First-principles data

At the GGA-PBEsol level, the Sn_Ge defect (next to 1 Ge, 4 Si and 5 W) in GeSiW (#38) (25% Sn) shows a unit-cell parameter a of 3.283 Å, a unit-cell parameter b of 6.607 Å, a c-axis length of 16.24 Å, an average distance from the dopant site to its 10 nearest neighbors of 2.765 Å and a change in cell volume per atom of 3.857 %.

At the LDA level, Al2C2NbTi3 (#156) shows an electronic DOS in a window of about ±0.4 eV centered on the Fermi energy of 0.368 states/eV per atom.

According to LDA, the Ga_Ti defect in titanium orthosilicate (#65) (1 in 4) has a ΔE_sub of 5.17 eV.

According to GGA-PBE, GeO4Sn(010) surface (#14) (4.7 Å film) has a theoretical direct band gap of 1.942 eV.

According to GGA-PBE, the Se_P defect (site 5 of 5) in Mo3P5TaW (#156) (20% Se) has an electronic DOS in a window of about ±0.4 eV centered on the Fermi energy of 0.490 states/eV per atom.

According to SevenNet-0 (machine-learned potential), Cd2Te3Zn(100) surface (#44) (8.9 Å film) has a surface energy of 0.16 J m-2.

According to MACE-MPA-0 (machine-learned potential), the neutral Va_Se defect (site 3 of 3) in MoSSe3V (#156) (24-atom cell, from the pure elements) (remark: doubtful: it includes the strain energy of another functional's geometry) has a formation enthalpy of 2.07 eV.

According to LDA, a two-dimensional crystal of MoSSe (#186) (1 layer) (remark: doubtful) has an electron affinity χ of 4.57 eV.